According to TPSS, TiSiC2 (space group R3m) (remark: doubtful: it includes the strain energy of another functional's geometry) has a ΔE$_f$ of -0.17 eV per atom.
At the MACE-MPA-0 (machine-learned potential) level, tetragonal RuRh$_2$Co$_2$ (space group I4/mmm) shows a ΔE$_f$ of 0.07 eV per atom.
According to GGA-PBE, cubic NiCr$_2$Se$_4$ (space group Fd$\bar{3}$m) (+1.5% [001] uniaxial strain) (remark: doubtful) has an average DOS within approximately ±0.4 eV of the Fermi level of 0.552 states/eV per atom, a spin polarization ratio near the Fermi energy of 56.92 %, a maximum site-projected spin moment of 2.786 μB, an E$_{strain}$ of 0.693 meV per atom and a uniaxial stress (tension positive) of 0.889 GPa.
According to GGA-PBE, orthorhombic Ba$_2$TiPbO$_6$ (space group Amm2) has an average electron effective mass of 0.57 m_0.
According to optB88-vdW, orthorhombic TiVO$_4$ (space group Cmmm) (+1.5% [001] uniaxial strain) has an average DOS within approximately ±0.2 eV of the Fermi level of 0.561 states/eV per atom, a spin polarization ratio near the Fermi energy of 99.93 % and a maximum site-projected spin moment of 0.948 μB.
At the BLYP level, SnTi3S8 (space group P-4) (remark: doubtful: it relaxed to a cell whose proportions differ from the given one's by over 8%) shows a computed band gap of 1.33 eV.
At the HSE06@PBE level, rhombohedral BAlNP (space group R3m) (+1% (0001) biaxial strain) shows a computed band gap of 1.68 eV.
At the GGA-PBE level, rhombohedral ScInGa$_2$O$_6$ (space group R3) (+1.5% (0001) biaxial strain) shows a lattice parameter a of 5.332 angstrom, a c of 14.05 angstrom, a mass density of 5.692 g/cm³, an average nearest-neighbor distance ⟨d$_{NN}$⟩ of 2.017 angstrom, a smallest first-neighbour distance of scandium of 2.084 angstrom and a first-shell Sc bond distance (max.) of 2.227 angstrom.